compound; symmetry; system; functional; remark; result
Ga₃AlIn₂N₆; P31m; +3% axial strain along [11̄00] at fixed cross-section; PW91; -; mh* (harmonic average over directions) 0.356 mₑ
Cs₂AuAsCl₆; Fm3̄m; -; DFT-PBE; -; mean atomic volume 29.3 A^3/atom
potassium fluoride; -; 2D sheet; DFT-PBEsol; -; average two-dimensional elastic modulus E2D 37.70 N/m
PbSiC2; P3m1; -; DFT-PBEsol; -; "crystal density 7.719 g/cm3; nearest-neighbor distance averaged over all atoms 1.973 Å; cell parameter a 3.375 Å; lattice parameter c 5.655 Å; average distance from the Pb site to its 4 nearest neighbors 2.205 Å"
Rb₂SeBr₆; Fm3̄m; in the K₂SeBr₆ lattice; DFT-r2SCAN; -; "shear modulus (VRH average) 9.09 GPa; modulus of elasticity (Hill average) 23.31 GPa; elastic tensor component C11 26.18 GPa; elastic tensor component C12 13.74 GPa; elastic tensor component C44 11.71 GPa"
Sr₃HfTi₂O₉; P4/mmm; (100) in-plane biaxial strain of +0.5%; DFT-PBEsol; -; mean atomic volume 12.6 A^3/atom
beta-cuprous aluminate; -; -; DFT-PBEsol; -; average electron effective mass 0.62 mₑ
ZrSiP2I2; Pm; at 0.5 GPa; DFT (LDA); doubtful: the gap is so narrow that the bands may be crossed or inverted; calculated band gap 0.06 eV
thortveitite-type indium disilicate; -; (001) in-plane biaxial strain of +2%; HSE06@PBE; -; calculated band gap 4.51 eV
PbHg₃S₄; R3m; -; MACE-MPA-0 (machine-learned potential); -; E_form -0.18 eV atom⁻¹
In₂GaN₃; P3m1; -; MACE-MPA-0 (machine-learned potential); -; K0 120 GPa
AlGa₃P₄; P4̄3m; -; DFT-PBEsol; -; mean atomic volume 20.2 A^3/atom